First-principles data

| formula | symmetry | system | theory | static dielectric constant |
|---|---|---|---|---|
| monoclinic Cs3RbLi2P2 | Pm | uniaxial strain ε = +3% along [100] | r²SCAN | 13.7 |
| tetragonal Rb2TaSCl5 | I4mm | - | r²SCAN | 6.9 |
| Ba2ScBiO6 | R-3 | - | GGA-PBEsol | 29.3 |
| ZnAl2SnO6 | R3 | - | r²SCAN | 12.3 |